Simulation summary

formula & symmetry & system & method & remark & result \\
\hline
InGaZnO4 (amorphous) & - & O atom (bonded to 1 In, 1 Ga and 2 Zn; 3.78 Å from the defect) at interstitial H (charge +1; as a hydroxyl; nearest metals Ga at 2.3 Å, In at 2.6 Å, Ga at 2.6 Å, Zn at 2.7 Å and Ga at 2.9 Å) & LAK on r2SCAN geometries & such values missed their lab check; a learned potential made the glass & quadrupole coupling C_Q of ¹⁷O -2.64 MHz \\
rutile cell of 16 TiO2 formula units with substitution of 1 Ta for Ti and 1 N for O & - & most stable of the configurations tested, unstressed, monoclinic Cm, axes as in ideal rutile with a ≤ b & r2SCAN+rVV10 & not checked against measurements; functionals disagree on how polar it is; undoped rutile TiO2 comes out much too soft; includes local shifts around the defects & mean polar displacement of Ti along a 0.017 Å; mean polar displacement of Ti along b 0.017 Å; mean polar displacement of Ti along c 0.001 Å \\
bixbyite indium oxide & Ia-3 & Zn(i) defect & DD-RSH-CAM + a hydrogenic model with r2SCAN's band mass & a lower state may be missing; the host's gap may be too wide; this method missed its lab check & transition level above valence band (+2/+1) 3.58 eV; transition level below conduction band (+2/+1) 0.10 eV; transition level above valence band (+1/0) 3.65 eV; transition level below conduction band (+1/0) 0.03 eV \\
Pca2₁ ZrO2 with 3.12% Nb on cation sites and 1.56% N on anion sites & - & stress-free boundary conditions, one quasirandom Zr31NbO63N simulation cell, whole-cell polarization switching that swaps polar and spacer layers & r2SCAN+rVV10 & the band's highest image may be no saddle; another path to the same state is lower & volume per cation site (at the transition state) 36.66 Å³; theoretical band gap (at the transition state) 3.89 eV \\
Fd-3m Si_(1−x)Sb_x with x = 1.85% (9.2×10²⁰ substitutional Sb atoms per cm³) & - & without spin-orbit coupling, periodic arrangement of neutral dopant atoms, undoped bulk r2SCAN cell dimensions & HSE06 on r2SCAN geometries & this method missed its lab check & optical effective mass (undoped host with as many electrons in rigid bands) 0.355 m_e; unscreened plasma energy (undoped host with as many electrons in rigid bands) 1.89 eV \\
gas-phase reaction Al(dmap)I2 → Al(CH3)I2 + CH3N(CH3)CH2CHO & - & dmap: 1-dimethylamino-2-propoxide & transition-state theory on ωB97M(2)//PBE0-D3(BJ) with Lindemann falloff & the same calculation in ωB97M-V missed its lab check on main-group rates; the saddle lies below the separated products & log10 of the rate constant in s⁻¹ (300 °C, in 100 Pa of N2) -13.2 \\
gaseous Au(C2H4)⁺ & - & singlet, cation of: (ethylene)gold & ωB97X-D3(BJ) & - & zero-point energy 1.477 eV; lowest harmonic wavenumber 345 cm-1; highest harmonic wavenumber 3266 cm-1 \\
H_i defect in amorphous In-Ga-Zn oxide, cation ratio In:Ga:Zn = 3:1:1 & - & mean over sites, E_F = E_CBM, vs. ½H2 & HSE06 & a learned potential made the glass; not checked against measurements & formation energy (charge +1) -0.96 eV; formation energy (charge -1, counting only the hydride at -1) 1.35 eV \\
CrB-type ZrAl & Cmcm & - & rev-vdW-DF2 & - & harmonic enthalpy of formation at 298 K -0.469 eV/atom \\
pseudomorphically strained Ta thin film on an adsorbate-free Ti-terminated TiN(111) substrate & - & film thickness of 3 monolayers & r2SCAN+rVV10 & the slab's magnetism may be an artefact & work function 4.94 eV; shortest distance from the first layer to substrate Ti 2.86 Å; Bader charge per atom of the first layer -0.40 e; magnitude of the top layer's Hirshfeld spin moment per atom 0.00 μB; top layer's d-band centre relative to the Fermi level 1.24 eV \\
reaction BC* → B* + C* on Al/Ni-terminated NiAl(110) & - & - & rev-vdW-DF2 & this method missed its lab check; the saddle has no imaginary mode on a rigid slab & activation barrier from the adsorbed reactant 1.26 eV \\
cubic Sc2O3 & Ia-3 & Cr on Sc's site, on the 8a site with 6 O neighbours at a mean 2.12 Å & r2SCAN with HSE06 band edges & this method missed its lab check on levels & zero phonon line (electron capture at charge +1) 3.95 eV; relaxation energy (electron capture at charge +1) 0.90 eV; mean phonon energy (electron capture at charge +1) 76 meV; lower bound on the Huang Rhys factor (electron capture at charge +1) 11.9; classical barrier to nonradiative capture (electron capture at charge +1) 2.57 eV; emission width at 300 K (electron capture at charge +1) 0.65 eV \\
zinc blende boron phosphide & - & In(B) defect, under the most favourable growth conditions for the dopant, Δμ_In = -0.05 eV and Δμ_B = -0.26 eV relative to the elemental phases & r2SCAN with HSE06 band edges & not converged with the cell's size; not checked against measurements & formation energy with Fermi level at valence band top (charge 0) 4.42 eV; formation energy with Fermi level in mid gap 4.42 eV \\
h-BN & P63/mmc & Ru on B's site, with the pure elements as reservoirs & r2SCAN+rVV10 with HSE06 band edges & not converged with the cell's size; not checked against measurements & formation energy with Fermi level in mid gap 7.69 eV; most stable charge with Fermi level in mid gap 0.00 e \\
the reaction Ru(acac)* + O* → Ru(CH3C(O)CHC(CH2)O)* + OH* on Ru(10-11) & - & acac: acetylacetonate & rev-vdW-DF2 & the barrier may be too low, as DFT didn't follow the whole path & C-H distance in the transition state (breaking bond) 1.52 Å; H-O distance in the transition state (forming bond) 1.13 Å; magnitude of the transition state's imaginary frequency (rigid slab) 635 cm-1; net Bader charge on the adsorbate in the transition state -1.23 e; zero-point correction to the forward barrier -0.12 eV \\
the reaction Ni(CH2CHCH2)(Cp)* + O* → Ni(cyclo[CCHCHCHCH])(CH2CHCH2)* + OH* on Ni(111) & - & - & optB88-vdW//rev-vdW-DF2 & the same calculation in rev-vdW-DF2 missed its lab check; a lower minimum lies just before the saddle & activation barrier from the separately adsorbed reactants 1.04 eV \\
hydroxylated α-Al2O3(0001), with 15.3 bridging OH per nm² & - & Al atom (in C4H10Al; bonded to 2 C, and to 2 O of the surface) of the adsorbed product of the step O-H* + AlEt3 → O-AlEt2* + C2H6, coverage 0.73 per nm² & PBEsol ΔSCF on r2SCAN+rVV10 geometries & not checked against measurements; the product may have lower forms & core-level Al 2p3/2 binding-energy shift (relative to Al bonded to 3 C in gaseous AlEt3) -1.94 eV \\
monoclinic hafnium oxide & - & C(i) defect, charge +4, C1 symmetry, local vibrational mode: the 3rd highest of 4 & HSE06 at r2SCAN's lattice & its lab check passed, but had no case like this; the structure may be metastable in r2SCAN & harmonic wavenumber 1043 cm-1 \\
SiO2/Si0.75Ge0.25(110) stack with the Si0.75Ge0.25 coherently strained to silicon & - & Si atom (bonded to 1 H at 1.59 Å, 2 Si at 2.33 to 2.34 Å and 1 Ge at 2.37 Å; bonded to the added H; 8.8 Å into the Si0.75Ge0.25 from the interface) at interstitial H (charge +1; 7.8 Å into the Si0.75Ge0.25 from the interface) in a stack & HSE06 ΔSCF & atoms' shifts narrowly missed their lab check; one small model of the interface; the frozen core made Si's shifts 12% too large in test molecules & core-level Si 2p binding-energy shift (relative to the same atom without the defect) 1.08 eV \\
rock-salt AlN co-doped with 8.33 at.% Ca and 8.33 at.% Hf (cation basis) & - & cell and ions relaxed to zero stress, single Al40Ca4Hf4N48 SQS cell & r2SCAN+rVV10 & this method missed its lab check & energy relative to the wurtzite phase 272.4 meV per formula unit \\
amorphous In-Ga-Zn-O (In:Ga:Zn = 10:1:1) & - & In atom (bonded to 6 O; 2.59 Å from the defect) at an O vacancy holding one H (charge +1; as H on metal; the missing O was bonded to 4 In; nearest metals In at 2.1 Å, In at 2.2 Å, In at 2.3 Å, In at 2.6 Å and In at 3.5 Å) & r2SCAN & such values missed their lab check, which had only other elements; a learned potential made the glass & quadrupole coupling C_Q of ¹¹⁵In 233 MHz; field-gradient asymmetry η 0.72 \\
the reaction CHCHCHC* → CCHCHC* + H* on Si-terminated NbSi2(10-12) & - & - & RPBE//rev-vdW-DF2 & - & activation barrier from the adsorbed reactant 0.90 eV \\
layer-ordered wurtzite AlN with Sc on 16.7% of cation sites, all in every second (0001) cation layer & - & Al40Sc8N48 cell at zero stress, uniform ferroelectric switching through the h-BN-like structure & LDA & - & spontaneous polarization (half the charge switched along c) 125.0 μC/cm² \\
bare Co(0001) surface & - & reaction Hf(NMe2)4 → Hf(NMe2)3* + NMe2* (Hf(NMe2)4 = tetrakis(dimethylamido)hafnium) at a full inhibitor layer of ethanol (bound by EtOH → C2H5O* + ½ H2; 5.4 per nm²), less one molecule per cell,, 1.47 nm² surface unit cell & r2SCAN+rVV10 & not checked against measurements; the reference layer relaxed to a lower form & reaction energy (from the separated reactants to the adsorbed products) 1.12 eV \\
perovskite CaTiO3 with 6 Sn for Ti in 8 formula units & - & one quasi-random cell, stress-free, space group P21, pseudocubic axes a ≤ b ≤ c & PBEsol & the same calculation in PBEsol on the r2SCAN+rVV10 structure missed its lab check & optical permittivity along a 4.69; optical permittivity along b 4.60; optical permittivity along c 4.66 \\
amorphous Ga2O3 & - & Ga atom (with a share of the trapped electrons; neighbours O at 1.86, 1.88 and 1.92 Å; nearest metal Ga at 2.41 Å; 4.73 Å from the defect) at interstitial H (charge -1; as a hydroxyl; nearest metals Ga at 2.4 Å, Ga at 2.5 Å, Ga at 2.5 Å, Ga at 2.6 Å and Ga at 2.9 Å) & r2SCAN & such values missed their lab check; a learned potential made the glass; metals trap two of the electrons, and in HSE06 such forms are almost never as stable as charge +1 & quadrupole coupling C_Q of ⁷¹Ga 18.7 MHz; field-gradient asymmetry η 0.34 \\
O atom transfer from adsorbed WOI to the Si-terminated (112) surface of tetragonal WSi2, leaving WI* & - & - & harmonic transition-state theory on RPBE//rev-vdW-DF2 & the saddle has no imaginary mode on a rigid slab; the barrier may be too low, as DFT didn't follow the whole path & log10 of the forward rate constant in s⁻¹ (200 °C) -0.1; log10 of the forward rate constant in s⁻¹ (300 °C) 2.1; log10 of the forward rate constant in s⁻¹ (400 °C) 3.7 \\
gas-phase reaction SiMe3(OPh) → SiMe3 + OPh & - & - & ωB97M(2)//PBE0-D3(BJ) & not checked against measurements & bond dissociation enthalpy at 298 K 429.7 kJ/mol \\
Zr2InN & P63/mmc & r2SCAN structure & r2SCAN with spin–orbit coupling + Boltzmann transport with a constant relaxation time & the same calculation in r2SCAN missed its lab check on Hall coefficients for a constant mean free path & ordinary weak-field Hall coefficient at 295 K (negative if electron-like) (field along a) -6.77 ×10⁻¹⁰ m³/C; ordinary weak-field Hall coefficient at 295 K (negative if electron-like) (field along c) -4.12 ×10⁻¹⁰ m³/C; ordinary weak-field Hall coefficient at 295 K (negative if electron-like) (averaged over directions) -5.89 ×10⁻¹⁰ m³/C \\
copper & Fm-3m & isolated 0.41 nm thick (111) slab, 2-atomic-layer-thick film & RPBE on rescaled r2SCAN geometries & this method missed its lab check on elements' work functions & work function 4.56 eV \\
HfF4(100) with one added HfF4 unit & - & reaction Hf* + 4 F* + HBr(g) → HfF3Br(g) + HF(g) at the added Hf atom (originally bonded to 6 F), 1.52 nm² cell & r2SCAN+rVV10 & this method missed its lab check on which materials etch & overall reaction energy per atom removed 2.29 eV \\
the reaction CH3OH* → CH2OH* + H* on Co/Si-terminated CoSi2(110) & - & - & rev-vdW-DF2 & this method missed its lab check & activation barrier from the adsorbed reactant 1.14 eV; energy of the transition state relative to the gas-phase reactant 0.47 eV \\